With r2SCAN, we obtain for a (201) slab of Pb2SnGeTe4 (Cm) an E_surf of 0.25 J/m^2.
Calculations on MgMnTeO6 (P312) with HSE06 yield a theoretical electronic band gap of 4.01 eV.
With r2SCAN, we obtain for a (110) slab of Li3Pt4Al (Im-3m) an E_surf of 1.60 J/m^2.
Calculations on a (010) slab of TiSi39C40 (Pm) with r2SCAN yield an E_surf of 2.79 J/m^2.
Calculations on CuAlO2 (P63/mmc) (temperature: 300) with Boltzmann equation in PET-MAD, on a structure that the potential relaxed and DFT didn't yield a wave-like tunneling fraction of κL at 300 K from the Boltzmann transport equation with a machine learning potential of 0.58 %, a four-phonon scattering rate normalized to the total rate for heat-carrying phonons at 300 K (BTE with MLP force constants) of 7.0 %, a phonon mean free path at which the normalized cumulative κL reaches 0.5 (BTE with an MLFF, T = 300 K) of 75.0 nm, a phonon thermal conductivity along a at 300 K from the BTE with MLIP force constants of 53.91 W m-1 K-1, a b-axis lattice thermal conductivity at 300 K (machine-learned interatomic potential, phonon BTE) of 53.91 W m-1 K-1 and a c-axis lattice thermal conductivity at 300 K from the Boltzmann transport equation with a machine-learned potential of 64.45 W m-1 K-1. In experiments on CuAlO2 (delafossite, R-3m), the thermal conductivity is 3.5 W/(m K) (298 K) and the thermal conductivity is 3.5 W/(m K) (298 K, bulk material).
Calculations on a (001) slab of CaFe2Co2 (I4/mmm) with r2SCAN yield an E_surf of 1.26 J/m^2.
With BSE on r2SCAN, we obtain for (SF3)(BF4) (trifluorosulfonium tetrafluoroborate) (R3m) a S K-edge linear dichroism of 2.14 Mb and a BSE core-exciton binding energy of the first S K-edge peak of 7.7 eV.
Calculations on a (10-10) slab of CaNd3Sc4Te8 (P63mc) with r2SCAN yield an E_surf of 0.58 J/m^2.
With Boltzmann equation in r2SCAN+rVV10, we obtain for ordered SnTe0.5Se0.5 (P21/c) (temperature: 300) a directionally averaged lattice thermal conductivity κL at 300 K from the r2SCAN phonon BTE of 0.99 W m-1 K-1, a κ_lat along the lowest-conductivity axis (T = 300 K, BTE, r²SCAN) of 0.66 W m-1 K-1, a r2SCAN Boltzmann-transport lattice thermal conductivity anisotropy (highest/lowest direction) at 300 K of 2.11, a mean phonon Γ/ω at 300 K (r2SCAN BTE) of 1.98 % and a proportion of κL due to wave-like phonon tunnelling at 300 K (Boltzmann equation, r2SCAN) of 8.89 %.
Calculations on a (110) slab of CaAl2GeO6 (P21/c) with r2SCAN yield an E_surf of 0.91 J/m^2.
With r2SCAN, we obtain for tetragonal perovskite barium titanate an electronic dielectric constant of 5.44, a frequency of the lowest Γ-point optical mode of -127 cm-1 and a highest Γ-point phonon frequency including LO–TO splitting of 742 cm-1. Measurements on it find an electronic permittivity of 5.76 (approximate, square of visible refractive index 2.4).
Calculations on a (101) slab of CdAs4 (P41212) with r2SCAN+rVV10 yield an E_surf of 0.62 J/m^2.